Calculated properties

At the PET-OMAD-S+D3(BJ) (machine-learned potential) level, a two-dimensional structure of ZrAsBr in P3m1 (1 layer) shows a formation energy of -0.88 eV per atom. According to r2SCAN, Sn2SiGeO8 in Cmmm has a formation energy of -2.01 eV per atom. According to PBE, HfTi2ZrO8 in P422 (remark: doubtful: it includes the strain energy of another functional's geometry) has a formation energy of -3.23 eV per atom. According to PBE, Hf2Co3GeSi3 in Amm2 has a formation energy of -0.47 eV per atom. At the SevenNet-0+D3(BJ) (machine-learned potential) level, a sheet of GaSe in P-6m2 (1 layer) shows a formation energy of -0.52 eV per atom. At the PBE+D3(BJ) level, a two-dimensional structure of tungsten(IV) oxide (WO2) in R3m (1 layer) shows a formation energy of -1.84 eV per atom. At the PBE+D2 level, ordered Zr0.25Ti0.75Si in Pm (remark: doubtful: it includes the strain energy of another functional's geometry) shows a formation energy of -0.83 eV per atom. At the PET-OMat-S (machine-learned potential) level, Si5GeC6 in P31m shows a formation energy of -0.15 eV per atom.